First-principles data

formula  space group  system  method  calculated E<sub>gap</sub> [eV]
tetragonal In<sub>2</sub>AgAsS<sub>2</sub>  #119  under an applied pressure of 1 GPa  hybrid DFT (HSE06)  0.84
monoclinic La<sub>5</sub>Si<sub>2</sub>O<sub>12</sub>  #12  -  hybrid DFT (HSE06)  0.00
tetragonal OsBeGe  #107  -  DFT (r2SCAN)  0.55
Au3In2Sn  R32  -  optB86b-vdW  0.00
tetragonal Sn<sub>4</sub>S<sub>5</sub>  #87  under biaxial strain of +2.4% in the (110) plane, other dimensions fixed  hybrid DFT (HSE06)  0.00
orthorhombic BiCa<sub>3</sub>BaTe<sub>2</sub>Br  #71  -  evGW0@PBEsol  1.50
cubic Zn<sub>2</sub>TlKF<sub>6</sub>  #225  -  SCAN  4.76
monoclinic CuZnCa<sub>4</sub>O<sub>6</sub>  #12  -  DFT (r2SCAN)  1.08
trigonal GeSi<sub>10</sub>C  #156  under biaxial strain of +1.5% in the (11-20) plane, other dimensions fixed  DFT-PBEsol  0.00
monoclinic AgYS<sub>2</sub>  #10  -  HISS  3.42
tetragonal WCr<sub>3</sub>Sb<sub>8</sub>  #89  under biaxial strain of -3.6% in the (110) plane, other dimensions fixed  optPBE-vdW  0.00
orthorhombic Ga<sub>5</sub>Sb<sub>3</sub>Se<sub>3</sub>  #25  -  hybrid DFT (HSE06)  0.79